First-principles data

τ-MnAl (space group P4/mmm) (+1% uniaxial strain along [100]) was studied in PBEsol+DMFT, where its theoretical band gap equals 0.0 eV.
orthorhombic Zn₂CdMgS₄ (space group Amm2, no. 38) was studied in DD-RSH-CAM, where its theoretical band gap equals 3.9 eV.
Within DFT-PBEsol, orthorhombic HgMnS₂ (space group Pmc2₁, no. 26) (remark: not the ground state; without LO-TO splitting) is found to have a top optical phonon of 303 cm-1.
Within DFT-HSE06, rhombohedral SnSb₂S₂Te₂ (space group R3m, no. 160) is found to have a theoretical band gap of 0.2 eV.
Within SevenNet-0+D3(BJ) (machine-learned potential), CaS2O6 (space group R3) is found to have an elastic constant C44 of 6.21 GPa and a Poisson's ratio (Hill average) of 0.260.
Within DFT-r2SCAN, tetragonal ZnRuBaGe₂ (space group I4̄m2, no. 119) is found to have an energy of formation of -0.4 eV/atom.
Ba2ZnF6 (space group P-3m1) (+1.5% uniaxial strain along [0001]) was studied in DFT-r2SCAN, where its energy relative to the unstrained cell equals 0.846 meV/atom and its uniaxial stress, positive in tension equals 1.241 GPa.
Within DFT-r2SCAN, Z-phase TaCrN (space group P4/nmm) (+0.5% biaxial strain in the (100) plane) is found to have a lowest optical phonon at the zone centre (negative if imaginary) of 110.4 cm⁻¹.
hexagonal Sc₂GeC (space group P6₃/mmc, no. 194) was studied in DFT-PBEsol, where its elastic constant C33 equals 223.4 GPa, its elastic constant C44 equals 73.86 GPa, its Poisson's ratio (Hill average) equals 0.219, its longitudinal speed of sound in a polycrystal equals 6.846 km/s, its transverse speed of sound in a polycrystal equals 4.108 km/s and its elastic Debye temperature equals 534.4 K.
rhombohedral ZnRb₄Sb₂ (space group R3̄m, no. 166) was studied in DFT-HSE06 (remark: without LO-TO splitting), where its top optical phonon equals 275 cm-1.
Pt2ZnGa2 (space group P-3m1) was studied in rev-vdW-DF2, where its volume equals 16 Å³/atom.
Within PET-OMAD-S (machine-learned potential), tetragonal ZnAu₂Mg₃ (space group P4/mmm, no. 123) is found to have an energy of formation of -0.4 eV/atom.
monoclinic AlCsSe₃ (space group Cc, no. 9) ((001) biaxial strain, ε = +1.6%) was studied in B3LYP, where its theoretical band gap equals 3.1 eV.
B3P2Sb (space group P3m1) was studied in HISS, where its theoretical smallest direct gap equals 2.379 eV.
Within HSE06+BSE, tetragonal Rb₂AsOF₅ (space group I4mm, no. 107) ((110) biaxial strain, ε = +0.5%) is found to have a binding energy of the lowest direct exciton of 2.934 eV.
Within WC, wurtzite cadmium selenide (space group P6₃mc, no. 186) (-0.75% uniaxial strain parallel to [112̄0]) is found to have a theoretical smallest direct gap of 0.615 eV. In the lab, unstrained CdSe (P63mc) shows a band gap of 1.7 eV (bulk).
Within DFT-PBEsol, rhombohedral CsAsTe₂ (space group R3m, no. 160) is found to have an energy of formation of -0.4 eV/atom.
tetragonal Na₂BF₅ (space group I4₁/amd, no. 141) was studied in PET-MAD-S 1.6 (machine-learned potential), where its shear modulus (Hill average) equals 18.57 GPa, its Young's modulus (Hill average) equals 47.64 GPa, its elastic constant C11 equals 54.62 GPa, its elastic constant C12 equals 24.40 GPa, its elastic constant C13 equals 28.37 GPa and its elastic constant C33 equals 57.94 GPa.
Within DFT-PBEsol, tetragonal Ni₂Co (space group I4/mmm, no. 139) ((001) biaxial strain, ε = -1%) is found to have a density of states within about 0.2 eV of the Fermi level of 0.962 states/eV per atom, a mean Fermi velocity of 3.490 10⁵ m/s, a spin polarisation near the Fermi level of -68.28 %, a largest spin moment on one atom of 1.728 μB, an energy relative to the unstrained cell of 2.139 meV/atom and a mean in-plane stress, positive in tension of -3.551 GPa.
Within DFT-r2SCAN, rhombohedral GeSi₇C₈ (space group R3m, no. 160) (remark: without LO-TO splitting) is found to have a top optical phonon of 955 cm-1.
Within DFT-PBEsol, FrCs3CuBr3 (space group Amm2) is found to have an energy of formation of -1.2 eV/atom.
Within DFT-PBEsol, Cd4SbAsI2 (space group I-4) is found to have a mean electron mass of 0.07 m_e.
Within DFT (LDA), orthorhombic NiPtCo (space group Imm2, no. 44) is found to have a density of states within about 0.2 eV of the Fermi level of 0.980 states/eV per atom, a mean Fermi velocity of 3.177 10⁵ m/s, a spin polarisation near the Fermi level of -57.15 % and a largest spin moment on one atom of 1.773 μB.
Within DFT-PBEsol, rhombohedral HfSi₅C₆ (space group R3, no. 146) is found to have a lowest optical phonon at the zone centre (negative if imaginary) of 120.8 cm⁻¹, a mean electronic relative permittivity of 8.751, a long-wavelength refractive index (mean over directions) of 2.958 and a birefringence (extraordinary less ordinary index) of 0.094.
Within MACE-MPA-0 (machine-learned potential), cubic MnMoV₂ (space group F4̄3m, no. 216) is found to have a shear modulus (Hill average) of 69.43 GPa, a Young's modulus (Hill average) of 189.0 GPa, an elastic constant C11 of 378.5 GPa, an elastic constant C12 of 151.7 GPa, an elastic constant C44 of 49.44 GPa and a Poisson's ratio (Hill average) of 0.361.
Within HSE06+D3, rhombohedral Zr₃S₂Se₄ (space group R3, no. 146) (-1% uniaxial strain parallel to [0001]) (remark: without LO-TO splitting) is found to have a top optical phonon of 313 cm-1.
LiMgSeI (space group R3m) was studied in DFT-HSE06, where its mean electron mass equals 0.25 m_e.
Within PET-MAD-S 1.6 (machine-learned potential), orthorhombic PtIr₅ (space group Cmmm, no. 65) is found to have a shear modulus (Hill average) of 169.9 GPa, a Young's modulus (Hill average) of 423.1 GPa, a Poisson's ratio (Hill average) of 0.245, a longitudinal speed of sound in a polycrystal of 4.760 km/s, a transverse speed of sound in a polycrystal of 2.765 km/s and an elastic Debye temperature of 375.5 K.
Within PET-OMat-S+D3(BJ) (machine-learned potential), triclinic AlBr₂I (space group P1̄, no. 2) (at 2 GPa) (remark: without LO-TO splitting) is found to have a top optical phonon of 430 cm-1.
Within MS1, tetragonal Mg₃BN₃ (magnesium boron nitride) (space group P4/mmm, no. 123) is found to have a mean electron mass of 0.29 m_e.
Within r²SCAN+D3(BJ), orthorhombic HRhS₂ (space group Pmn2₁, no. 31) ((010) biaxial strain, ε = -1%) is found to have a volume of 16 Å³/atom.
Within DFT-HSE06, trigonal Ti₃S₂Se₃Te (space group P3m1, no. 156) (under +3.6% shear between [112̄0] and [11̄00]) is found to have a theoretical band gap of 0.0 eV.